[r²SCAN + T-matrix and Boltzmann transport] beta-Ga2O3 (C2/m), K-for-Ga substitution, octahedrally coordinated Ga site, q = -2, defect density 1e20 cm⁻³, without phonon-carrier scattering, orientation-averaged (remark: this method missed its lab check on dopants that give free carriers): lattice thermal conductivity at 300 K (with only the defect's mass change) = 18.4 W/(m K)
[PBEsol (partly with r²SCAN force constants) + T-matrix and Boltzmann transport] β-CSi, Sn-for-C substitution, defect conc. 1E20/cm3, q = +3, 3 unpaired e⁻, excl. free-carrier scattering (remark: the same calculation in r2SCAN missed its lab check on dopants that give free carriers; the defect's scattering is probably a little low; leaves out scattering by the defect's spin or reorientation; may not be converged in the phonon mesh; from a small supercell, whose images affect the defect strongly): lattice thermal conductivity at 300 K (free paths limited by boundaries to 20 nm) = 27.1 W/(m K), lattice thermal conductivity at 300 K (free paths limited by boundaries to 100 nm) = 57.0 W/(m K), lattice thermal conductivity at 300 K (free paths limited by boundaries to 1000 nm) = 90.9 W/(m K)
[r²SCAN + T-matrix and Boltzmann transport] wurtzite GaN, Pt-for-Ga substitution, q = -1, 2 unpaired e⁻, directional avg., excl. free-carrier scattering (remark: this method missed its lab check on dopants that give free carriers; the defect's scattering is probably a little low; leaves out scattering by the defect's spin or reorientation): lattice thermal conductivity at 300 K (1e17 defects/cm³) = 237 W/(m K), lattice thermal conductivity at 300 K (1e18 defects/cm³) = 219 W/(m K), lattice thermal conductivity at 300 K (1e19 defects/cm³) = 161 W/(m K), lattice thermal conductivity at 300 K (1e20 defects/cm³) = 64.7 W/(m K)
[HSE06 (partly with r²SCAN force constants) + T-matrix and Boltzmann transport] zinc indium gallium oxide ZnInGaO4 (R3m), P-for-In substitution, ordered model, q = +2, n_def = 1×10²⁰ cm⁻³, without phonon-carrier scattering (remark: the same calculation in r2SCAN missed its lab check on dopants that give free carriers; the defect's scattering is probably a little low; the real, disordered material conducts heat much less well): lattice thermal conductivity at 300 K (along c) = 14.0 W/(m K)
[r²SCAN + T-matrix and Boltzmann transport] zinc-blende AlSb, O-for-Sb substitution, charge state +1, off-center O, free-carrier scattering neglected, defect concentration 1×10²⁰ cm⁻³ (remark: this method missed its lab check on dopants that give free carriers; the defect's scattering is probably a little low): lattice thermal conductivity at 300 K (free paths limited by boundaries to 20 nm) = 3.30 W/(m K), lattice thermal conductivity at 300 K (free paths limited by boundaries to 100 nm) = 5.40 W/(m K), lattice thermal conductivity at 300 K (free paths limited by boundaries to 1000 nm) = 8.43 W/(m K)
[r²SCAN + T-matrix and Boltzmann transport] wurtzite AlN, Co interstitial defect, 1E20 defects/cc, defect charge -1, free-carrier scattering off (remark: this method missed its lab check on dopants that give free carriers; the defect's scattering is probably a little low): lattice thermal conductivity at 300 K (perpendicular to c) = 136 W/(m K), lattice thermal conductivity at 300 K (along c) = 135 W/(m K)